When the reaction Ir(acac)3(g) + 69/2 H2O2(g) → Ir(s) + 15 CO2(g) + 45 H2O(g) (acac: acetylacetonate) is calculated with RPBE//rev-vdW-DF2 (remark: this method missed its lab check, putting depositions too far uphill), the electronic energy of reaction is -110.40 eV, the ΔG_rxn (200 °C, each gas at 1 bar) is -127.36 eV, the ΔG_rxn (300 °C, each gas at 1 bar) is -130.69 eV and the ΔG_rxn (400 °C, each gas at 1 bar) is -133.94 eV.
When the reaction 1/2 [RuCl2(CO)3]2(g) + 2 HI(g) → Ru(s) + 3 CO(g) + I2(g) + 2 HCl(g) is calculated with r2SCAN+rVV10//rev-vdW-DF2 (remark: this method missed its lab check, putting depositions too far uphill), the electronic energy of reaction is 3.58 eV, the ΔG_rxn (200 °C, each gas at 1 bar) is 1.01 eV, the ΔG_rxn (300 °C, each gas at 1 bar) is 0.51 eV and the ΔG_rxn (400 °C, each gas at 1 bar) is 0.02 eV.
We ran RPBE//rev-vdW-DF2 on the reaction Ti(CH3CH(CH3)O)4(g) + 2 SiCl4(g) + 2 H2(g) → TiSi2(s) + 4 CH3C(CH3)O(g) + 8 HCl(g) (remark: this method missed its lab check, putting depositions too far uphill) and found that its electronic energy of reaction is 9.89 eV, its ΔG_rxn (200 °C, each gas at 1 bar) is 3.85 eV, its ΔG_rxn (300 °C, each gas at 1 bar) is 2.74 eV and its ΔG_rxn (400 °C, each gas at 1 bar) is 1.63 eV.
When the reaction 3 Rh(Me-amd)(CO)2(g) + 2 Si2H6(g) → Rh3Si4(s) + 3/2 CH3CHNCH3(g) + 3/2 CH3NCCH2(g) + 3 HCN(g) + 6 CO(g) + 9 H2(g) (Me-amd: N,N'-dimethylacetamidinate) is calculated with RPBE//rev-vdW-DF2 (remark: this method missed its lab check, putting depositions too far uphill), the electronic energy of reaction is 5.17 eV, the ΔG_rxn (200 °C, each gas at 1 bar) is -6.31 eV, the ΔG_rxn (300 °C, each gas at 1 bar) is -8.36 eV and the ΔG_rxn (400 °C, each gas at 1 bar) is -10.42 eV.
When the reaction Co(CH2CHCH2)(CO)3(g) + 2 SiH4(g) → CoSi2(s) + 3/4 CH3CHCH2(g) + 3/8 C2H4(g) + 3 CO(g) + 7/2 H2(g) is calculated with RPBE//rev-vdW-DF2 (remark: this method missed its lab check, putting depositions too far uphill), the electronic energy of reaction is 0.47 eV, the ΔG_rxn (200 °C, each gas at 1 bar) is -2.54 eV, the ΔG_rxn (300 °C, each gas at 1 bar) is -3.12 eV and the ΔG_rxn (400 °C, each gas at 1 bar) is -3.71 eV.
We ran rev-vdW-DF2 on the reaction MoO2I2(g) + CH3OH(g) → Mo(s) + HCHO(g) + O2(g) + 2 HI(g) (remark: this method missed its lab check, putting depositions too far uphill) and found that its electronic energy of reaction is 6.59 eV, its ΔG_rxn (200 °C, each gas at 1 bar) is 5.02 eV, its ΔG_rxn (300 °C, each gas at 1 bar) is 4.76 eV and its ΔG_rxn (400 °C, each gas at 1 bar) is 4.51 eV.
When the reaction 3 Ir(C2H4)2Cp(g) + 5 SiH3N(CH3)2(g) → Ir3Si5(s) + 3 CpH(g) + 17/2 C2H4(g) + 5 HCN(g) + 27/2 H2(g) is calculated with optB88-vdW//rev-vdW-DF2 (remark: this method missed its lab check, putting depositions too far uphill), the electronic energy of reaction is 7.78 eV, the ΔG_rxn (200 °C, each gas at 1 bar) is -8.80 eV, the ΔG_rxn (300 °C, each gas at 1 bar) is -11.72 eV and the ΔG_rxn (400 °C, each gas at 1 bar) is -14.65 eV.
We ran rev-vdW-DF2 on 2 RuCl4 (g) + 14 SiH2I2 (g) → Ru2Si3 (s) + 7 SiI4 (g) + 4 SiCl2 (g) + 14 H2 (g) (remark: this method missed its lab check, putting depositions too far uphill) and found that its electronic energy of reaction is -8.20 eV, its ΔG_rxn (200 °C, each gas at 1 bar) is -12.52 eV, its ΔG_rxn (300 °C, each gas at 1 bar) is -13.30 eV and its ΔG_rxn (400 °C, each gas at 1 bar) is -14.10 eV.
When the reaction Rh(acac)3(g) + 3/2 Al(CH3)3(g) → Rh(s) + 3/2 Al(acac)(CH3)2(g) + 3/2 Hacac(g) + 3/4 C2H4(g) (Hacac: acetylacetone (enol), acac: acetylacetonate) is calculated with optB88-vdW//rev-vdW-DF2 (remark: this method missed its lab check, putting depositions too far uphill), the electronic energy of reaction is -2.83 eV, the ΔG_rxn (200 °C, each gas at 1 bar) is -3.79 eV, the ΔG_rxn (300 °C, each gas at 1 bar) is -3.98 eV and the ΔG_rxn (400 °C, each gas at 1 bar) is -4.16 eV.
When the reaction Co(acac)3(g) + SiH3N(CH3)2(g) → CoSi(s) + 2 CH2CCHCCH(g) + HCN(g) + 6 CO(g) + 21/2 H2(g) (acac: acetylacetonate) is calculated with rev-vdW-DF2 (remark: this method missed its lab check, putting depositions too far uphill), the electronic energy of reaction is 19.47 eV, the ΔG_rxn (200 °C, each gas at 1 bar) is 4.64 eV, the ΔG_rxn (300 °C, each gas at 1 bar) is 2.11 eV and the ΔG_rxn (400 °C, each gas at 1 bar) is -0.43 eV.
When the reaction Ni(PF3)4(g) + 2 SiH4(g) → NiSi2(s) + 4 PF3(g) + 4 H2(g) is calculated with r2SCAN+rVV10//rev-vdW-DF2 (remark: this method missed its lab check, putting depositions too far uphill), the electronic energy of reaction is 1.21 eV, the ΔG_rxn (200 °C, each gas at 1 bar) is -2.33 eV, the ΔG_rxn (300 °C, each gas at 1 bar) is -2.99 eV and the ΔG_rxn (400 °C, each gas at 1 bar) is -3.65 eV.
We ran rev-vdW-DF2 on the reaction [RhCl(CO)2]2(g) → 2 Rh(s) + 2 C(s) + 2 CO2(g) + Cl2(g) (remark: this method missed its lab check, putting depositions too far uphill) and found that its electronic energy of reaction is -0.16 eV, its ΔG_rxn (200 °C, each gas at 1 bar) is -1.04 eV, its ΔG_rxn (300 °C, each gas at 1 bar) is -1.21 eV and its ΔG_rxn (400 °C, each gas at 1 bar) is -1.38 eV.
We ran r2SCAN+rVV10//rev-vdW-DF2 on the reaction TaBr5(g) + 13/4 SiHCl3(g) + 13/4 H2(g) → TaSi2(s) + 5/4 SiBr4(g) + 39/4 HCl(g) (remark: this method missed its lab check, putting depositions too far uphill) and found that its electronic energy of reaction is 6.66 eV, its ΔG_rxn (200 °C, each gas at 1 bar) is 4.40 eV, its ΔG_rxn (300 °C, each gas at 1 bar) is 3.94 eV and its ΔG_rxn (400 °C, each gas at 1 bar) is 3.49 eV.
We ran optB88-vdW//rev-vdW-DF2 on the reaction Ni(CH2CHCH2)Cp(g) + SiH3CH3(g) → NiSi(s) + CpH(g) + CH3CHCH2(g) + 1/2 H2(g) + CH3(g) (remark: this method missed its lab check, putting depositions too far uphill) and found that its electronic energy of reaction is 0.11 eV, its ΔG_rxn (200 °C, each gas at 1 bar) is -0.93 eV, its ΔG_rxn (300 °C, each gas at 1 bar) is -1.14 eV and its ΔG_rxn (400 °C, each gas at 1 bar) is -1.35 eV.
We ran rev-vdW-DF2 on the reaction Cu(hfac)(vtms)(g) + 3 Al(CH3CH(CH2)CH3)3(g) → CuAl2(s) + Al(CH3CH(CH2)CH3)2(hfac)(g) + vtms(g) + 7/2 CH3CH(CH3)CH3(g) + 7/2 CH3C(CH2)CH3(g) (hfac: hexafluoroacetylacetonate, vtms: vinyltrimethylsilane, SiC5H12) (remark: this method missed its lab check, putting depositions too far uphill) and found that its electronic energy of reaction is -2.49 eV, its ΔG_rxn (200 °C, each gas at 1 bar) is -6.25 eV, its ΔG_rxn (300 °C, each gas at 1 bar) is -6.99 eV and its ΔG_rxn (400 °C, each gas at 1 bar) is -7.71 eV.
We ran r2SCAN+rVV10//rev-vdW-DF2 on the reaction 3 RuSi(s) + Ru(acac)3(g) → 3 SiO2(s) + 4 Ru(s) + 39/4 C(s) + 21/4 CH4(g) (acac: acetylacetonate) (remark: this method missed its lab check, putting depositions too far uphill) and found that its electronic energy of reaction is -16.21 eV, its ΔG_rxn (200 °C, each gas at 1 bar) is -18.27 eV, its ΔG_rxn (300 °C, each gas at 1 bar) is -18.63 eV and its ΔG_rxn (400 °C, each gas at 1 bar) is -18.97 eV.